DFT results

1. ThAsS(101) slab in P4/nmm, No. 129, d_slab = 14.3 Å: SG4 (remark: doubtful: it includes the strain energy of another functional's geometry) surface energy σ 1.0 J m⁻²
2. Sc4AsTe3Se in Cm, No. 8: r2SCAN ΔH_f -1.5 eV/atom
3. CoPtSe4, substitutional Ga impurity at the Co site (GaCo) in a sheet, 1 of 6 replaced: PBEsol substitution energy -0.2 eV
4. Sc2IrCrO8 in Cmmm, No. 65: MACE-MPA-0 (machine-learned potential) G_VRH 60.46 GPa, Young's modulus (Voigt–Reuss–Hill average) 161.3 GPa, Voigt-Reuss-Hill Poisson ratio ν_VRH 0.334
5. MgRhCuSn in F-43m, In substituting for Sn, 25% In: SCAN (remark: doubtful: the cell isn't fully relaxed) electronic density of states near the Fermi level (within about 0.4 eV) 0.370 states/eV per atom
6. Ge4SSeTe2 in R3m, neutral Se vacancy, 32-atom cell, from the pure elements: SevenNet-l3i5 (machine-learned potential) defect formation energy 1.1 eV
7. NbMoGe4 in C2/m, No. 12, substitutional vanadium impurity at the Mo site, 1 of 6 replaced: r2SCAN substitution energy 0.1 eV
8. Na2UO3(010) slab in C2/m, No. 12, d_slab = 15.3 Å: vdW-DF2 (remark: doubtful: it includes the strain energy of another functional's geometry) surface energy σ 1.1 J m⁻²
9. Ni10PbSiAs2 in I4/mmm, No. 139: HSEsol (remark: doubtful: the cell and its end members may not have kept one structure) enthalpy of mixing ΔH_mix from the P4/mmm end members Ni5PbAs and Ni5SiAs 25.74 meV per atom
10. Ga5N2PAs2 in Cm, No. 8: r2SCAN lattice constant a 6.345 Å, lattice constant b 3.663 Å, cell length c 15.16 Å
11. LaIrPdGa2 in P4/nmm: PBEsol wavenumber of the lowest-lying optical phonon at the Brillouin zone centre (negative if imaginary) 45.69 cm⁻¹
12. Ba2MgAs2(100) slab in Cmc21, No. 36, d_slab = 9.1 Å: PBEsol IP 3.3 eV
13. Pd2AgSn4 in R-3m: r2SCAN electronic density of states near the Fermi level (within about 0.4 eV) 0.366 states/eV per atom
14. KScIn2Br6 in R3, No. 146, substitutional Cd impurity at the In site (CdIn) (site 2 of 2), 1 of 6 replaced: PBEsol substitution energy 0.9 eV
15. CoVS3 in P21/m, No. 11, neutral antisite vanadium on the Co sublattice, 30 atoms per supercell: rVV10 electronic density of states near the Fermi level (within about 0.4 eV) 0.649 states/eV per atom, spin polarisation near the Fermi level 6.81 %, net spin magnetization integrated over the cell 0.718 μB, maximum site-projected spin moment 0.865 μB
16. CsCuF3 in P4/mbm: vdW-DF-cx net spin moment 0.0 μB/atom